Computed values

| formula | system | functional | remark | surface stress along the cell's 7.29 Å edge (positive if tensile) [N/m] | surface stress perpendicular to the cell's 7.29 Å edge (positive if tensile) [N/m] | magnitude of the shear surface stress along the cell's 7.29 Å edge [N/m] |
|---|---|---|---|---|---|---|
| free-standing (111) slab of monoclinic (P21/c) Hf0.5Zr0.5O2 with 5 cation layers | alternating planes of hafnium and zirconium, uptake of 6 H2O per 49 Å² cell on each face | r2SCAN+rVV10 | not checked against measurements | -0.14 | -1.46 | 1.05 |